First-principles data

r²SCAN ΔSCF on r²SCAN+rVV10 geometries run on F/a-Al2O3 at 7.2 F atoms nm⁻², Mg atom (bonded to 6 C, and to 2 F of the surface) of intact adsorbed MgCp2, θ = 0.90 nm⁻² (remark: not checked against measurements; one small patch, and a learned potential made the glass; the surface is metastable, as it has a lower form; partly dissociated, with a bond stretched by over 18%; a bond of the surface opens) finished: Mg 2p3/2 XPS shift relative to Mg bonded to 10 C in magnesocene vapor = 0.91 eV, initial-state part of the Mg 2p3/2 shift (relative to Mg bonded to 10 C in gaseous MgCp2) = 1.40 eV, final-state (screening) part of the Mg 2p3/2 shift (relative to Mg bonded to 10 C in gaseous MgCp2) = -0.49 eV
PBEsol ΔSCF on r²SCAN+rVV10 geometries run on hydroxylated bixbyite In2O3(111) surface with 3.4 bridging OH groups per nm², Mg atom (in C5H5Mg; bonded to 5 C, and to 2 O of the surface) of the adsorbed product of the step O-H* + MgCp2 → O-Mg(C5H5)* + CpH, θ = 0.56 nm⁻² (remark: not checked against measurements; the product may have lower forms) finished: Mg 2p3/2 XPS shift relative to Mg bonded to 10 C in magnesocene vapor = -2.04 eV